{"compound": "1.55-µm-thick AlGaAs2 layer doped at 1 × 10¹⁵ cm⁻³", "method": "golden-rule ionisation rates on PBE orbitals with energies matched to HSE06", "electron ionization threshold E_th [eV]": 3.28}